crystal  symmetry  system  functional  surface energy σ [J/m^2]
HfSe3  P21/m  (10-2) surface  r2SCAN+rVV10  0.37
antiperovskite Fe3InN  Pm-3m  (310) surface  r2SCAN meta-GGA  1.29
Tl2SiO5  C2/c  (001) surface  r2SCAN meta-GGA  0.87
Co3Sc2Si  P63/mmc  (10-11) surface plane  r2SCAN meta-GGA  2.05
Re3W4Ta3Li4N16  Amm2  (210) surface plane  DFT (PBEsol)  2.33
Pt3Bi2Sb  Cmcm  (110) surface  DFT (PBEsol)  0.79
Al2Cu7O10  P-1  (001) surface plane  r2SCAN+U+rVV10  1.08
TiZn4Mg11S16  I-42m  (101) surface plane  r2SCAN meta-GGA  0.64